Calculated properties

gaseous TaCl3(NMe2)⁻, singlet, anion of: trichloro(dimethylamido)tantalum by ωB97M-V//ωB97X-D3(BJ) (remark: a ground state's spin is unsure; spin-contaminated) -> singlet–triplet electronic energy gap (E_T − E_S) 0.04 eV
amorphous indium gallium oxide (In:Ga = 2:1 in atomic ratio) with interstitial hydrogen, charge -1, hydroxyl O bonded to In at 2.17, 2.21 and 2.34 Å, next O at 1.62 Å from H by r2SCAN meta-GGA (remark: a learned potential made the glass; this method's wavenumbers just missed their lab check) -> calculated harmonic O-H stretch frequency 2918 cm⁻¹, O–H bond length 1.007 Å, H Bader charge 0.61 e